Calculations on the fcc iridium (111) junction with a 6-atomic-plane rock-salt TiN(001) liner (stack listed bottom to top, 16:11:16 surface unit cells, maximum strain 2.4%, twist between close-packed rows of successive crystals 4° then 4°, leads twinned) with PBEsol + Landauer transport (remark: the same calculation in r2SCAN missed its lab check on sharp joins of pure metals; an idealized interface) yield a specific resistance of 6.19 fΩ m², a mean electron reflection probability of 92.3 % and a Landauer conductance per area of 0.1491 ×10¹⁵ S/m².

Calculations on the bcc W(110) / one sheet of graphene / bcc W(110) junction (bottom→top, matched at 8:11:8 surface cells, ≤ 2% strain, relative twists 11° then 11° between adjacent close-packed rows, zigzag edge direction of the sheet) with r2SCAN + Landauer transport (remark: this method missed its lab check on sharp joins of pure metals; an idealized interface; a layer is distorted or partly rebuilt) yield a specific resistance of 2.94 fΩ m², a mean electron reflection probability of 70.5 % and a Landauer conductance per area of 0.2397 ×10¹⁵ S/m².